Computed values

With r2SCAN, we obtain for a single interstitial Zn atom in a-Ta<sub>2</sub>O<sub>5</sub> (charge q = +2, E<sub>F</sub> − E<sub>VBM</sub> = E<sub>g</sub>/2, mean of the per-cell minimum-energy sites) (remark: not checked against measurements; a learned potential made the glass) a dissolution energy relative to bulk Zn of -1.79 eV and an incorporation energy relative to an isolated Zn atom of -3.27 eV.
Calculations on an interstitial Ta atom (Ta<sub>i</sub>) in zirconium mononitride (ZrN) (space group Fm-3m) with optB86b-vdW on r²SCAN geometries (remark: not checked against measurements) yield a dissolution energy of Ta, referenced to bulk Ta of 10.64 eV.
Calculations on an extra Li atom in hydrogenated amorphous silicon, with 10% H (charge +1, Fermi level at mid-gap, mean over cells' lowest sites) with HSE06 on r²SCAN geometries (remark: not checked against measurements; a learned potential made the glass; the glass settled further in some cells) yield an incorporation energy relative to an isolated Li atom of -2.36 eV.
Calculations on interstitial Co in Ti5Si3 (space group P63/mcm) with RPBE on r²SCAN geometries (remark: not checked against measurements) yield a dissolution energy of Co, referenced to bulk Co of 0.53 eV.